{"formula": "B20 PtAl", "xc": "r2SCAN+rVV10", "density of states within about 0.4 eV of the Fermi level [states/eV per atom]": 0.184}
{"formula": "Ta3V3RhNi", "sg": "R3, rhombohedral", "xc": "HSE12", "density of states within about 0.4 eV of the Fermi level [states/eV per atom]": 0.545, "energy of mixing from V6RhNi and Ta6RhNi in the Pm-3 structure [meV/atom]": 14.16}
{"formula": "Y2ScGa2", "sg": "P4/mbm, tetragonal", "case": "Hg dopant on a Ga site, 1 in 12", "xc": "PBEsol", "density of states within about 0.4 eV of the Fermi level [states/eV per atom]": 1.061}
{"formula": "BaHf4S8", "sg": "R-3m", "case": "neutral S vacancy (site 1 of 2), 26-atom cell", "xc": "PBEsol", "density of states within about 0.4 eV of the Fermi level [states/eV per atom]": 0.445}
{"formula": "CaYPd6", "sg": "P4/mmm, tetragonal", "xc": "r2SCAN+SOC", "density of states within about 0.4 eV of the Fermi level [states/eV per atom]": 0.662}
{"formula": "Zr2BiAs", "sg": "P63/mmc", "case": "Cd substituting for Bi, 1 in 8", "xc": "r2SCAN+SOC", "density of states within about 0.4 eV of the Fermi level [states/eV per atom]": 0.446}
{"formula": "Ti2CrAg", "sg": "P4/mmm, tetragonal", "case": "Fe dopant on a Cr site, 25% Fe", "xc": "MS2", "density of states within about 0.4 eV of the Fermi level [states/eV per atom]": 0.864}
{"formula": "HfSnPt2Se8", "sg": "C2/m", "xc": "LDA", "density of states within about 0.4 eV of the Fermi level [states/eV per atom]": 0.231}
{"formula": "Ba8AuN2", "sg": "P-1, triclinic", "xc": "PBEsol", "density of states within about 0.4 eV of the Fermi level [states/eV per atom]": 0.928}
{"formula": "InP", "sg": "P6_3/mmc, hexagonal", "xc": "r²SCAN", "density of states within about 0.4 eV of the Fermi level [states/eV per atom]": 0.302}
{"formula": "TaW2Mo5", "sg": "I4/mmm, tetragonal", "case": "neutral Mo-on-W antisite defect, 32-atom cell", "xc": "r²SCAN", "density of states within about 0.4 eV of the Fermi level [states/eV per atom]": 0.464}
{"formula": "YPb3", "sg": "Pm-3m", "xc": "revTPSS", "remark": "doubtful", "density of states within about 0.4 eV of the Fermi level [states/eV per atom]": 0.519}
{"formula": "Ta2Si", "sg": "Pnma", "case": "neutral Si vacancy, 24-atom cell", "xc": "HISS", "density of states within about 0.4 eV of the Fermi level [states/eV per atom]": 0.317}
{"formula": "ScCoP", "sg": "Pnma, orthorhombic", "case": "neutral missing Sc atom, 24-atom cell", "xc": "r²SCAN", "density of states within about 0.4 eV of the Fermi level [states/eV per atom]": 0.676}
{"formula": "Y5Co2Si", "sg": "Fmmm, orthorhombic", "case": "Cu dopant on a Co site (site 1 of 2), 1 in 8", "xc": "PBEsol", "density of states within about 0.4 eV of the Fermi level [states/eV per atom]": 1.015}
{"formula": "Co2ZrSi2", "sg": "I4/mmm, tetragonal", "case": "Cu dopant on a Si site, 1 in 10", "xc": "r²SCAN", "density of states within about 0.4 eV of the Fermi level [states/eV per atom]": 0.521}